Computed values

PBEsol gives Al-doped rutile TiO2 with 2 Al replacing Ti and 1 O vacancy per 8 formula units (monodomain (001) epilayer, +1% biaxial strain, most stable arrangement identified, sp. gr. Cm, ideal rutile crystal axes a ≤ b, constant-strain conditions at 0 K) (remark: the same calculation in r2SCAN+rVV10 missed its lab check; undoped rutile TiO2 comes out much too soft) an average static dielectric constant of 46.4, an out-of-plane static dielectric constant of 81.8, a static k-value in the a direction of 28.6, a zero-frequency dielectric constant for E ∥ b of 28.6 and a static dielectric tensor component ε_cc of 81.9.
LDA gives yttrium and tantalum co-doped tetragonal-phase ZrO2 (P42/nmc), at 12.5% and 12.5% of cation sites, respectively (0 GPa, Zr24Y4Ta4O64 quasirandom supercell, single configuration) (remark: the same calculation in r2SCAN+rVV10 missed its lab check) a ⟨ε^S⟩, static relative permittivity of 34.3, a lowest principal low-frequency permittivity at constant strain, electronic plus ionic of 25.7, an intermediate principal static dielectric constant (strain-clamped) of 37.9 and a maximum principal value of the clamped static dielectric tensor (constant strain) of 39.4.
PBEsol gives polar orthorhombic (Pca21) Hf0.5Zr0.5O2 with Gd on 3.12% of the cation sites, Ga on 3.12% of the cation sites and compensating vacancies on 1.56% of the O sites (stress-free, one quasi-random Hf15Zr15GdGaO63 cell) a ⟨ε^S⟩, static relative permittivity of 25.2, a static dielectric constant along the long a axis at fixed strain of 21.6, a static dielectric constant along b at fixed strain of 26.6 and a κ along the polar axis c (static, fixed strain) of 27.4.
LDA gives monoclinic Y:ZrO2 (space group P21/c) with 6.25% Y on the cation sublattice, 1.56% compensating vacancies on the O sublattice and sequential dopant filling of adjacent cation layers perpendicular to the polar phase's c axis (no external stress, supercell composition Zr30Y2O63) a ⟨ε^S⟩, static relative permittivity of 19.0, a mean high-frequency relative permittivity of 5.19, a lowest principal low-frequency permittivity at constant strain, electronic plus ionic of 16.0, an intermediate principal static dielectric constant (strain-clamped) of 19.6 and a maximum principal value of the clamped static dielectric tensor (constant strain) of 21.5.
LDA predicts that polar orthorhombic (Pca21) ZrO2 with Ga on 6.25% of the cation sites and compensating vacancies on 1.56% of the O sites (0 GPa, Zr30Ga2O63 quasirandom supercell, single configuration) has a ⟨ε^S⟩, static relative permittivity of 28.4, a static dielectric constant along the long a axis at fixed strain of 21.4, a static dielectric constant along b at fixed strain of 27.7 and a κ along the polar axis c (static, fixed strain) of 36.0.
HSE06 gives polar orthorhombic (Pca21) ZrO2 with Mn on 9.38% of the cation sites and compensating vacancies on 4.69% of the O sites (0 GPa, Zr29Mn3O61 quasirandom supercell, single configuration) (remark: a more distorted form of the stress-free polar phase is lower) a ⟨ε^S⟩, static relative permittivity of 25.9, a static dielectric constant along the long a axis at fixed strain of 21.3, a static dielectric constant along b at fixed strain of 25.5 and a κ along the polar axis c (static, fixed strain) of 30.8.
PBEsol predicts that perovskite SrTiO3 with 1 Sr replaced by La and 1 Ti by Al in a supercell of 4 formula units (lowest-energy configuration sampled, (001) thin film at -3% biaxial epitaxial strain, space group P2, a ≤ b in pseudocubic notation, monodomain at 0 K and constant strain) (remark: the same calculation in r2SCAN+rVV10 missed its lab check; for one orientation of the dopants; omits the quantum motion that keeps real SrTiO3 non-polar) has an average static dielectric constant of 85.6, an out-of-plane static dielectric constant of 139, a static k-value in the a direction of 48.7, a zero-frequency dielectric constant for E ∥ b of 69.5 and a static dielectric tensor component ε_cc of 139.
r²SCAN+rVV10 predicts that polar orthorhombic (Pca21) HfO2 with Ga on 12.5% of the cation sites and Nb on 12.5% of the cation sites (stress-free, one quasi-random Hf24Ga4Nb4O64 cell) has a ⟨ε^S⟩, static relative permittivity of 24.8, a static dielectric constant along the long a axis at fixed strain of 19.6, a static dielectric constant along b at fixed strain of 27.5 and a κ along the polar axis c (static, fixed strain) of 27.2.
r²SCAN+rVV10 gives polar orthorhombic (Pca21) ZrO2 with Y on 6.25% of the cation sites, Si on 3.12% of the cation sites and compensating vacancies on 1.56% of the O sites (stress-free, one quasi-random Zr29Y2SiO63 cell) a ⟨ε^S⟩, static relative permittivity of 26.6, a static dielectric constant along the long a axis at fixed strain of 21.3, a static dielectric constant along b at fixed strain of 27.1 and a κ along the polar axis c (static, fixed strain) of 31.4.
LDA predicts that polar orthorhombic (Pca21) Hf0.5Zr0.5O2 with Mg on 3.12% of the cation sites and compensating vacancies on 1.56% of the O sites ((111) film at -2% biaxial strain, one quasi-random Zr16Hf15MgO63 cell) (remark: not checked against measurements) has a ⟨ε^S⟩, static relative permittivity of 22.1, a static dielectric constant normal to the film at fixed strain of 23.3, a mean high-frequency relative permittivity of 5.26, a static dielectric constant along the long a axis at fixed strain of 19.0, a static dielectric constant along b at fixed strain of 23.2 and a κ along the polar axis c (static, fixed strain) of 24.0.
PBEsol predicts that magnesium and tungsten co-doped tetragonal-phase ZrO2 (P42/nmc), at 3.12% and 3.12% of cation sites, respectively (0 GPa, Zr30MgWO64 quasirandom supercell, single configuration) (remark: the same calculation in r2SCAN+rVV10 missed its lab check) has a ⟨ε^S⟩, static relative permittivity of 52.4, a lowest principal low-frequency permittivity at constant strain, electronic plus ionic of 20.9, an intermediate principal static dielectric constant (strain-clamped) of 66.4 and a maximum principal value of the clamped static dielectric tensor (constant strain) of 70.0.
PBEsol predicts that polar orthorhombic (Pca21) ZrO2 with In on 6.25% of the cation sites and compensating vacancies on 1.56% of the O sites ((111) film, ε_xx = ε_yy = 0%, single SQS cell (Zr30In2O63)) (remark: not checked against measurements) has a ⟨ε^S⟩, static relative permittivity of 26.0, a static dielectric constant normal to the film at fixed strain of 25.7, a mean high-frequency relative permittivity of 5.46, a static dielectric constant along the long a axis at fixed strain of 22.1, a static dielectric constant along b at fixed strain of 27.7 and a κ along the polar axis c (static, fixed strain) of 28.1.
r2SCAN gives monoclinic (P21/c) ZrO2 with La on 6.25% and Ce on 3.12% of cation sites and compensating vacancies on 1.56% of O sites (0 GPa, Zr29La2CeO63 quasirandom supercell, single configuration) a ⟨ε^S⟩, static relative permittivity of 22.0, a lowest principal low-frequency permittivity at constant strain, electronic plus ionic of 18.4, an intermediate principal static dielectric constant (strain-clamped) of 23.0 and a maximum principal value of the clamped static dielectric tensor (constant strain) of 24.4.
LDA gives monoclinic La:ZrO2 (space group P21/c) with 12.5% La on the cation sublattice, 3.12% compensating vacancies on the O sublattice and sequential dopant filling of adjacent cation layers perpendicular to the polar phase's c axis (no external stress, supercell composition Zr28La4O62) a ⟨ε^S⟩, static relative permittivity of 21.8, a lowest principal low-frequency permittivity at constant strain, electronic plus ionic of 18.2, an intermediate principal static dielectric constant (strain-clamped) of 22.3 and a maximum principal value of the clamped static dielectric tensor (constant strain) of 24.8.
r²SCAN+rVV10 predicts that monoclinic (P21/c) ZrO2 with Ba on 3.12% of the cation sites and compensating vacancies on 1.56% of the O sites (clamped to the polar phase's (001) plane at -1% biaxial strain, in its own lowest orientation, one quasi-random Zr31BaO63 cell) (remark: not checked against measurements) has a ⟨ε^S⟩, static relative permittivity of 19.6, a static permittivity normal to the film at fixed strain, with its long axis along the film's normal and its twofold axis in the film's plane of 16.8, a mean high-frequency relative permittivity of 4.90, a lowest principal low-frequency permittivity at constant strain, electronic plus ionic of 16.4, an intermediate principal static dielectric constant (strain-clamped) of 20.9 and a maximum principal value of the clamped static dielectric tensor (constant strain) of 21.4.
r²SCAN+rVV10 gives monoclinic Hf0.5Zr0.5O2, space group P21/c, doped with aluminum (12.5% of cation sites) and containing 3.12% compensating oxygen vacancies (0 GPa, Hf14Zr14Al4O62 quasirandom supercell, single configuration) a ⟨ε^S⟩, static relative permittivity of 18.3, a lowest principal low-frequency permittivity at constant strain, electronic plus ionic of 15.7, an intermediate principal static dielectric constant (strain-clamped) of 19.1 and a maximum principal value of the clamped static dielectric tensor (constant strain) of 20.1.
r²SCAN+rVV10 with PBEsol's Born charges and ε∞ predicts that perovskite CaTiO3 ((001) film at -3% biaxial strain, space group Pm, pseudocubic axes a ≤ b, single domain at 0 K and fixed strain) (remark: this method missed its lab check; the cell is polar, so this may be a frozen ferroelectric's response; r2SCAN+rVV10 overestimates undoped CaTiO3's permittivity) has an average static dielectric constant of 50.3, an out-of-plane static dielectric constant of 42.5, a static k-value in the a direction of 53.6, a zero-frequency dielectric constant for E ∥ b of 54.7 and a static dielectric tensor component ε_cc of 42.5.
r²SCAN+rVV10 gives polar orthorhombic (Pca21) HfO2 with Mg on 3.12% of the cation sites and compensating vacancies on 1.56% of the O sites ((001) film, ε_xx = ε_yy = +2%, single SQS cell (Hf31MgO63)) (remark: not checked against measurements) a ⟨ε^S⟩, static relative permittivity of 22.9, a static dielectric constant normal to the film at fixed strain of 23.5, a mean high-frequency relative permittivity of 4.65, a static dielectric constant along the long a axis at fixed strain of 19.7, a static dielectric constant along b at fixed strain of 25.6 and a κ along the polar axis c (static, fixed strain) of 23.5.
LDA gives P42/nmc tetragonal HfO2, Cd on 6.25% of cation sites, compensating O vacancies on 3.12% of O sites (0 GPa, Hf30Cd2O62 quasirandom supercell, single configuration) (remark: the same calculation in r2SCAN+rVV10 missed its lab check; the tetragonal cell is distorted, and is tetragonal only on average) a ⟨ε^S⟩, static relative permittivity of 26.5, a lowest principal low-frequency permittivity at constant strain, electronic plus ionic of 23.3, an intermediate principal static dielectric constant (strain-clamped) of 27.0 and a maximum principal value of the clamped static dielectric tensor (constant strain) of 29.3.
r²SCAN+rVV10 predicts that tetragonal (P42/nmc) ZrO2 with Gd on 12.5% of the cation sites and Ta on 12.5% of the cation sites (stress-free, one quasi-random Zr24Gd4Ta4O64 cell) (remark: this method missed its lab check) has a ⟨ε^S⟩, static relative permittivity of 36.4, a lowest principal low-frequency permittivity at constant strain, electronic plus ionic of 24.1, an intermediate principal static dielectric constant (strain-clamped) of 42.2 and a maximum principal value of the clamped static dielectric tensor (constant strain) of 43.0.
r2SCAN gives monoclinic (P21/c) Hf0.5Zr0.5O2 with Mg on 6.25% of the cation sites and compensating vacancies on 3.12% of the O sites (stress-free, one quasi-random Hf15Zr15Mg2O62 cell) a ⟨ε^S⟩, static relative permittivity of 18.0, a lowest principal low-frequency permittivity at constant strain, electronic plus ionic of 15.6, an intermediate principal static dielectric constant (strain-clamped) of 18.8 and a maximum principal value of the clamped static dielectric tensor (constant strain) of 19.7.
r²SCAN+rVV10 predicts that monoclinic ZrO2, space group P21/c, doped with calcium (3.12% of cation sites) and containing 1.56% compensating oxygen vacancies (epitaxially strained to the (001) plane of the polar phase at +3% biaxial strain, in its own lowest-energy orientation, single Zr31CaO63 SQS) (remark: not checked against measurements) has a ⟨ε^S⟩, static relative permittivity of 19.9, an ε_r,⊥ (static, clamped), long axis and twofold axis in the film's plane of 21.7, a mean high-frequency relative permittivity of 4.79, a lowest principal low-frequency permittivity at constant strain, electronic plus ionic of 16.9, an intermediate principal static dielectric constant (strain-clamped) of 21.0 and a maximum principal value of the clamped static dielectric tensor (constant strain) of 21.8.
HSE06 gives monoclinic (P21/c) HfO2 with La on 6.25% and Al on 6.25% of cation sites and compensating vacancies on 3.12% of O sites (0 GPa, Hf28La2Al2O62 quasirandom supercell, single configuration) (remark: linear only in small fields) a ⟨ε^S⟩, static relative permittivity of 18.4, a lowest principal low-frequency permittivity at constant strain, electronic plus ionic of 16.1, an intermediate principal static dielectric constant (strain-clamped) of 18.1 and a maximum principal value of the clamped static dielectric tensor (constant strain) of 21.1.
r²SCAN+rVV10 gives polar orthorhombic (Pca21) Hf0.5Zr0.5O2 with Al on 6.25% of the cation sites and compensating vacancies on 1.56% of the O sites ((111) film, ε_xx = ε_yy = +1%, single SQS cell (Hf15Zr15Al2O63)) (remark: not checked against measurements) a ⟨ε^S⟩, static relative permittivity of 25.7, a static dielectric constant normal to the film at fixed strain of 26.9, a mean high-frequency relative permittivity of 4.78, a static dielectric constant along the long a axis at fixed strain of 20.5, a static dielectric constant along b at fixed strain of 27.0 and a κ along the polar axis c (static, fixed strain) of 29.8.